Computed values

* tetragonal Au5Sn4(110) surface [I4/m], 14.4 Å film: HSE06 WF 4.43 eV
* Cd2HgZnSe4 [Amm2], neutral Hg vacancy, 32-atom cell, from the pure elements: r2SCAN E_form 2.39 eV
* hexagonal Zn2Mo3O8 [P63mc], Mn substituting for Zn (6-fold site), 1 in 4: r²SCAN+rVV10 (remark: doubtful: this method may have relaxed the cell to another structure than the given one) energy of substitution -0.98 eV
* zircon GdVO4, Pt substituting for vanadium, 1 in 6: PBEsol+SOC (remark: doubtful) total spin moment m_s of the cell 42.76 μB, maximum spin magnetic moment on a single atom 6.746 μB, largest absolute orbital contribution to an atom's magnetic moment 0.564 μB
* orthorhombic ordered Au2Sn0.5Si0.5Sb [Imma]: r2SCAN incompressibility 95 GPa
* RbAlPH [P63mc], (11-20) surface, 9.9 Å film: PBEsol ionization energy 3.56 eV
* orthorhombic Zr2PtSi2Ge(100) surface [Pmn21], 4.0 Å film: HSEsol (remark: doubtful: it includes the strain energy of another functional's geometry) E_surf 1.74 J m-2
* C40 CrSi2 [P6222], (0001) surface, 12.6 Å film: PBEsol E_surf 2.17 J m-2
* VNiGa [I4mm]: HSE06 electronic DOS in a window of about ±0.2 eV centered on the Fermi energy 0.502 states/eV per atom, average Fermi velocity 3.846 10⁵ m/s
* tetragonal Co2NiAg [P4mm]: MACE-MPA-0 (machine-learned potential) formation energy 0.19 eV atom⁻¹
* orthorhombic Mg6Ag5Sn [Immm]: r²SCAN+SOC electronic DOS in a window of about ±0.4 eV centered on the Fermi energy 0.252 states/eV per atom
* tetragonal CrFeNi14 [P4/mmm], Au substituting for Ni (site 1 of 5), 1 in 28: r²SCAN+rVV10 electronic DOS in a window of about ±0.4 eV centered on the Fermi energy 1.047 states/eV per atom, spin polarization near the Fermi level -42.00 %, total spin moment m_s of the cell 29.94 μB, maximum spin magnetic moment on a single atom 3.189 μB
* orthorhombic Y2PtSi [Amm2]: HISS electronic DOS in a window of about ±0.4 eV centered on the Fermi energy 0.456 states/eV per atom
* monoclinic MgCd2Se3 [Cc]: PBEsol orientationally averaged effective hole mass (harmonic average) 0.277 m_0
* rhombohedral ordered In0.25Ga0.75P0.75As0.25(11-20) surface [R3m], 9.9 Å film: HISS calculated lowest direct bandgap 2.131 eV
* lacunar spinel Mo4AlS8 [F-43m], Ti substituting for Mo, 1 in 8: PBEsol electronic DOS in a window of about ±0.4 eV centered on the Fermi energy 0.481 states/eV per atom, spin polarization near the Fermi level 2.91 %, total spin moment m_s of the cell 0.774 μB, maximum spin magnetic moment on a single atom 0.212 μB